Computed values

Mo2SeTe3 (Pmn21), sheet, 1 layer by PET-MAD-S 1.6 (machine-learned potential) (remark: doubtful: it includes the strain energy of another functional's geometry) -> heat of formation -0.39 eV atom⁻¹
rock-salt hafnium(III) nitride, (001) surface, 9.1 Å thin film by r2SCAN -> E_surf 1.72 J/m2
Fe2O3 (R-3c) by PBEsol -> heat of formation -1.31 eV atom⁻¹; vs measured: Fe2O3 (haematite, R-3c): formation enthalpy -824.2 kJ/mol (298.15 K)
SnGe (P3m1), Bi-for-Ge substitution (Bi(Ge)) (next to 4 Ge), substituted fraction x = 1/12 by PBEsol (remark: doubtful: it includes the strain energy of another functional's geometry) -> substitution energy E_sub 0.36 eV
Hf2ZrTi3NiAl2 (Pm) by LDA -> mean atomic volume 17.0 Å³ per atom
InGaN2 (R-3m), (010) surface, 7.9 Å thin film by PBE -> E_surf 1.38 J/m2
covellite copper(II) sulphide, Br-for-S substitution (Br(S)) (4-fold site), 16.7% Br substitution by PBEsol (remark: doubtful) -> average DOS within approximately ±0.4 eV of the Fermi level 0.545 states/eV per atom
Li2CdZnF6 (R3), Pb-for-Li substitution (Pb(Li)) (3-fold site), substituted fraction x = 1/8 by PBE -> computed largest Eg near the Fermi energy 3.451 eV, computed HOMO-LUMO energy gap ΔEHL 0.000 eV
GeSn2SiO8 (Pmmm) by PBE -> harmonic mean of the directional hole effective masses 1.540 m0, formation energy referenced to the Pmmm phases of GeSi3O8 and GeSn3O8 61.76 meV per atom
WMoGeSi3 (Amm2), (010) surface, 6.8 Å thin film by r2SCAN -> mean nearest-neighbor separation 2.533 Å, film thickness (nucleus to nucleus) 4.972 Å, min. internuclear distance 2.481 Å
SnSi3C2Ge2 (P3m1) by PBE (remark: doubtful) -> average DOS within approximately ±0.4 eV of the Fermi level 0.116 states/eV per atom
Ge8SnSi (Cm) by PBE -> mean atomic volume 24.8 Å³ per atom
α-PbO2-type germanium(IV) oxide, (010) surface, 5.4 Å thin film by rigid-ion Morse (force field) -> E_surf 1.32 J/m2
rutile VO2 (P42/mnm), (001) surface, 5.7 Å film by PBE -> average DOS within approximately ±0.2 eV of the Fermi level 0.501 states/eV per atom, near-EF spin polarization 99.23 %, largest atomic spin magnetic moment 0.836 μ_B
Ge2Si4C (Cm), Co substituting for Si (site 1 of 8), 1 in 16 by GFN1-xTB (tight binding) -> average DOS within approximately ±0.4 eV of the Fermi level 0.233 states/eV per atom
titanium monosilicide (Cmmm), (100) surface, 9.0 Å thin film by r2SCAN (remark: doubtful: it includes the strain energy of another functional's geometry) -> E_surf 1.56 J/m2
BaSrPb2O6 (Imm2) by LDA -> heat of formation -2.06 eV atom⁻¹
BAlN2 (Pmn21), (100) surface, 4.2 Å thin film by PBEsol -> IP 5.29 eV
HfNF (Pmn21), (100) surface, 8.3 Å film by PBEsol -> electron affinity χ 2.44 eV
Ti4C3N (Pm-3m) by PBEsol -> a 4.271 Å
Zn2Hg2S3Se (Pmm2), neutral Se-site vacancy (V(Se)), periodic cell with 32 atoms by PBE -> average outward displacement of the defect's nearest neighbors -0.165 Å, maximum change in position of a host atom 0.813 Å
1T-titanium(IV) selenide by LDA -> heat of formation -1.16 eV atom⁻¹
chalcopyrite zinc silicon diarsenide, Sb-for-Si substitution (Sb(Si)), substituted fraction x = 1/8 by r2SCAN -> a 5.647 Å, unit-cell parameter c 11.07 Å, doped-site bond distance d_avg, averaged over the 4 nearest neighbours 2.670 Å, relative variation of the volume per atom 2.803 %
rock-salt PbSe (Fm-3m), (110) surface, 8.8 Å film by revTPSS -> computed band gap Eg 1.24 eV; vs measured: bulk PbSe (Fm-3m): band gap 0.27 eV (approximate)
zirconium(IV) selenide (P21/c), Ta-for-Zr substitution (Ta(Zr)), 12.5% Ta substitution by TPSS (remark: doubtful: the moment doesn't fit the electron count, so bands are partly filled on this k-mesh) -> total spin moment ms of the cell 0.764 μ_B, largest atomic spin magnetic moment 0.416 μ_B
HfPtS2Te2 (Pm) by PBE+D3(BJ) -> heat of formation -0.75 eV atom⁻¹
WMoIrCu5 (Amm2) by PET-OMat-S (machine-learned potential) -> mean atomic volume 13.3 Å³ per atom
wurtzite boron nitride, (11-20) surface, 10.2 Å thin film by HSE06@PBE -> computed band gap Eg 5.51 eV; vs measured: bulk BN (h-BN, P63/mmc): band gap 5.97 eV (approximate)
orthorhombic BaF2 (Pnma), (010) surface, 6.2 Å film by PBE -> IP 6.65 eV
GeAsSe (Pnna) by r2SCAN+D3(BJ) (remark: doubtful) -> effective mass of electrons 0.69 m0
InGa2N3 (Cmc21), Si-for-Ga substitution (Si(Ga)) (site 2 of 2), 12.5% Si substitution by PBE -> a 3.306 Å, b-axis lattice constant 17.53 Å, unit-cell parameter c 5.377 Å, doped-site bond distance d_avg, averaged over the 4 nearest neighbours 1.813 Å, relative variation of the volume per atom -0.746 %
rhombohedral Bi (R-3m), Sb substituting for Bi, 12.5% Sb by LAK (remark: doubtful) -> average DOS within approximately ±0.4 eV of the Fermi level 0.138 states/eV per atom